First-principles data

Sb substituting for Al in AlN (F-43m) (1 in 27) was studied in r2SCAN, where its computed largest gap near EF equals 2.885 eV and its computed ε(lowest unoccupied) − ε(highest occupied) equals 0.100 eV. Experiment gives undoped AlN (zinc blende, F-43m) a band gap of 5.34 eV (indirect).

A (001)-oriented surface of triclinic Sn-Hg-Bi compound Sn2HgBi2 (P-1) (t_film = 23.0 Å) was studied in PBEsol, where its specific surface energy equals 0.54 J/m².

Within r2SCAN+rVV10, a (110)-oriented surface of cubic Pd-Au-In compound PdAuIn2 (Fm-3m) (t_film = 9.4 Å) is found to have a specific surface energy of 0.82 J/m².

Within N12, the (100) surface of Y2Pt2Sn (P4/mbm) (7.6 Å film) is found to have a N(E) within ~0.2 eV of EF of 0.627 states/eV per atom.

Within LDA, MgPd3In3 (R-3m) is found to have a N(E) within ~0.4 eV of EF of 0.409 states/eV per atom.

An yttrium dopant on a zirconium site in monoclinic zirconium trisulfide (P21/m) (1/8 substitution) was studied in r2SCAN+D3(BJ), where its computed largest gap near EF equals 1.330 eV and its computed ε(lowest unoccupied) − ε(highest occupied) equals 0.000 eV. Experiment gives undoped ZrS3 (monoclinic, P21/m) an optical gap of 2.17 eV (single crystal, optical transmission).

Within r2SCAN, a (100)-oriented surface of tetragonal Si3Ge2Sn (I-4m2) (film thickness: 4.0 Å, termination: H) is found to have an ionization potential (IP) of 4.75 eV.

A free-standing 2D crystal of monoclinic Hf2SnS4Se2 (Cm) (1-layer slab) was studied in r2SCAN+D3(BJ) (remark: doubtful), where its electron affinity equals 5.36 eV.

Within HSE06, the (100) surface of PdAu2In (I-4m2) (4.1 Å film) is found to have a N(E) within ~0.2 eV of EF of 0.415 states/eV per atom.

Within r2SCAN, the neutral silver vacancy in rhombohedral Sc-Ag-Zn-Al compound Sc4Ag2ZnAl (R-3m) (cell size N_atoms = 32) is found to have an average nearest-neighbor outward relaxation at the defect site of -0.051 Å and a maximum change in position of a host atom of 0.190 Å.

Within MACE-MPA-0 (machine-learned potential), K2BeGeCl6 (R3) (remark: doubtful: it relaxed to a cell whose proportions differ from the given one's by over 8%) is found to have an atomic volume of 33.9 A^3/atom.

MgCuSiO4 (Imma) was studied in SOGGA (remark: doubtful: it includes the strain energy of another functional's geometry), where its formation enthalpy equals -2.05 eV per atom.

Within r2SCAN+D3(BJ), a silicon dopant on a sulfur site in 1T-hafnium disulfide (P-3m1) (1/18 substitution) is found to have an a-axis length of 3.634 Å, a lattice parameter c of 5.813 Å, a doped-site bond distance d_avg, averaged over the 3 nearest neighbours of 2.736 Å and a relative change in volume per atom of -1.622 %.

trigonal Pt2Ge (platinum germanide) (P31m) was studied in HSE06, where its N(E) within ~0.4 eV of EF equals 0.180 states/eV per atom.

A (100)-oriented surface of tetragonal Pb4SnS5 (lead tin sulfide) (I4/m) (t_film = 4.6 Å) was studied in PBEsol, where its electron affinity equals 4.04 eV.

Within sX-LDA, a (110) film of AgBSe2 (about 8 Å thick (on the ordered crystal's own axes), with Te for the outermost Se) is found to have a computed E_gap of 1.89 eV.

Within sX-LDA, a hafnium dopant on a tantalum site (site 2 of 2) in hexagonal SrTa4O11 (strontium tantalum oxide) (P6322) (1/8 substitution) is found to have a computed ε(lowest unoccupied) − ε(highest occupied) of 2.225 eV, a total magnetization of the cell of 1 Bohr magnetons and a highest spin magnetic moment among all atomic sites of 0.516 Bohr magnetons.

A lithium dopant on a molybdenum site in Mo2GaC MAX phase (P63/mmc) (1/16 substitution) was studied in LDA (remark: doubtful: it includes the strain energy of another functional's geometry), where its ΔE_sub equals -0.12 eV.

Within HSE06, perovskite rubidium calcium hydride is found to have a computed largest gap near EF of 4.456 eV and a computed ε(lowest unoccupied) − ε(highest occupied) of 4.456 eV.

Within PBEsol, Cr substituting for Fe (next to 4 Co, 4 Fe and 4 Pd) in Fe5Co2Pd2Ni (P4/mmm) (10% Cr) (remark: doubtful) is found to have an a-axis length of 2.615 Å, a lattice parameter c of 17.26 Å, a doped-site bond distance d_avg, averaged over the 12 nearest neighbours of 2.574 Å and a relative change in volume per atom of -0.363 %.

Within PBEsol, orthorhombic BaLu2NiO5 (barium lutetium nickel oxide) (Immm) is found to have a N(E) within ~0.4 eV of EF of 0.247 states/eV per atom, a spin polarization ratio near the Fermi energy of -55.96 % and a highest spin magnetic moment among all atomic sites of 0.884 Bohr magnetons.

Within SCAN+rVV10, a (101)-oriented surface of tetragonal Mg-Ti compound MgTi (P4/nmm) (t_film = 13.7 Å) is found to have a work function of 3.68 eV.

Within r2SCAN, a (101)-oriented surface of tetragonal Ta-Nb-Mo compound TaNb2Mo3 (P4/mmm) (t_film = 9.1 Å) is found to have a work function of 3.71 eV.

Within vdW-DF3-opt2, orthorhombic Sc3TiN4 (scandium titanium nitride) (Cmmm) is found to have a N(E) within ~0.4 eV of EF of 0.196 states/eV per atom.

Within MS1, a neutral interstitial boron atom in orthorhombic Co-Al compound CoAl3 (Cmcm) (in the aluminum-rich limit, using a cell of 24 atoms) (remark: doubtful: it includes the strain energy of another functional's geometry) is found to have an energy of formation of 2.35 eV.

Within AM05, Pb substituting for Al in elpasolite Rb2NaAlF6 (Fm-3m) (1 in 4) (remark: doubtful: it includes the strain energy of another functional's geometry) is found to have a ΔE_sub of 7.08 eV.

Within r2SCAN, a (010)-oriented surface of orthorhombic Ti5Ge (titanium germanide) (Cmmm) (t_film = 6.4 Å) is found to have a nearest-neighbor distance averaged over all atoms of 2.748 Å, a film thickness (nucleus to nucleus) of 3.934 Å and a shortest interatomic contact of 2.746 Å.

A (110)-oriented surface of cubic silver astatide (F-43m) (t_film = 11.7 Å) was studied in optB86b-vdW (remark: doubtful: the cells may differ in a second way, such as a distortion that only some of them made, so their differences needn't come from the stated change), where its electron affinity equals 4.75 eV.

Within PET-MAD-S 1.6 (machine-learned potential), a neutral S-on-Se antisite (next to 3 Pb and 3 Sn) in Pb3Sn2S3Se2 (Cm) (30-atom cell, from the pure elements) is found to have an energy of formation of -0.08 eV.

The (110) surface of Co2NiGa3 (P4/mmm) (5.9 Å film) was studied in HISS (remark: doubtful: it includes the strain energy of another functional's geometry), where its specific surface energy equals 1.93 J/m².

The neutral zinc vacancy in cubic ZnN2O6 (Pa-3) (36-atom host supercell, chemical potentials taken from the elemental phases) was studied in r2SCAN, where its energy of formation equals 6.38 eV.

A (11-20)-oriented surface of rhombohedral Sc2AsS (R-3m) (t_film = 9.3 Å) was studied in HSE06, where its work function equals 3.23 eV.